Q: What does r2SCAN meta-GGA give for an O interstitial defect (Oᵢ) in zincblende aluminum arsenide (space group F4̄3m, cubic) (neutral)?
A: The nearest-neighbor O–Al distance is 1.69 Å, the nearest-neighbor O–As distance is 1.77 Å, the interatomic distance r_O–As (2nd nearest As) is 3.01 Å, the interatomic distance r_O–Al (2nd nearest Al) is 3.04 Å and the distance between O and its 3rd closest Al neighbor is 3.11 Å.